DFT results

HfZr$_3$O$_8$ [P$\bar{4}$m2, tetragonal], +0.75% biaxial strain in the (100) plane
functional: PET-OMat-S (machine-learned potential)
volume per atom: 11.6 A^3/atom